Computed values

| Compound | Symmetry | Method | Calculated min. direct gap [eV] | Calculated SOC-corrected band gap [eV] |
|---|---|---|---|---|
| PbTiO4 | I4_1md, no. 109 | r2SCAN | 1.52 | 1.54 |